DFT results

Crystal; Symmetry; Method; Remark; Formation energy from the elements [eV per atom]
AuSnSb; F-43m; DFT (r2SCAN); -; 0.04
Ag5In; P-6m2; optB86b-vdW; -; 0.03
ZnInGaSnN4; Pm; DFT (r2SCAN); -; -0.16
ZrHfAg; P4/nmm; MS2; -; -0.05
Mg2Zr3O8; C2/m; DFT (LDA); -; -3.34
Mg2PtRhCu4; I4/mmm; MS2; doubtful: it includes the strain energy of another functional's geometry; -0.25
full-Heusler TiRu2Ge; -; MS-PBEl; -; -0.81
Zr3CoPtNiAl3; P-6; r²SCAN+rVV10; doubtful: it includes the strain energy of another functional's geometry; -0.80
PdAg7; Fm-3m; MS-PBEl; -; -0.03
Ti4MgC2P; P-6m2; hybrid DFT (HSE06); -; -0.86
CaLaCu; Cmcm; DFT (r2SCAN); -; -0.09
BiSbTe2I2; Pm; r²SCAN+D3(BJ); -; -0.46
BiMoN3; Pmc2_1; r²SCAN+SOC; -; 0.19
HCdOF; Pnma; SevenNet-l3i5 (machine-learned potential); -; -1.51
Ca2Cl3F; Pmn2_1; WC; -; -3.05
K2HgF5; P4/mmm; hybrid DFT (HSE06); -; -1.91